DFT results

CuMoO4 in C2/m
functional: DFT (r2SCAN)
net spin moment: 0.00 μ_B/atom

half-Heusler LiMgSb
functional: G0W0 from r2SCAN (with r2SCAN's spin-orbit coupling added)
calculated smallest direct gap from G0W0 with spin-orbit coupling: 2.75 eV
calculated energy difference between the lowest direct and fundamental quasiparticle gaps (G₀W₀ including spin–orbit coupling): 0.84 eV

scandium germanide (Sc<sub>5</sub>Ge<sub>2</sub>) in #72
functional: DFT (r2SCAN)
net spin moment: 0.41 μ_B/atom

intermetallic CoPdGa<sub>3</sub> in #156
functional: DFT (r2SCAN)
density: 8.46 g cm⁻³
energy above the lowest-energy combination of other phases: 54 meV/atom
E<sub>coh</sub>: 3.80 eV/atom
total DOS at the Fermi energy: 0.47 per eV per atom

BiSnGeO<sub>5</sub> in #1
functional: r2SCAN+rVV10
density: 6.94 g cm⁻³
energy above the lowest-energy combination of other phases: 95 meV/atom
E<sub>coh</sub>: 4.69 eV/atom

GaTi<sub>2</sub>SiN<sub>5</sub> in #14
functional: DFT (r2SCAN)
volume: 11.4 Å³ per atom

nickel tin telluride (Ni<sub>3</sub>SnTe<sub>4</sub>) in #194
functional: r2SCAN+rVV10
formation energy: -0.21 eV/atom

lutetium copper oxide (Lu<sub>3</sub>CuO<sub>5</sub>) in #14
functional: DFT (r2SCAN)
density: 8.66 g cm⁻³
E<sub>coh</sub>: 6.71 eV/atom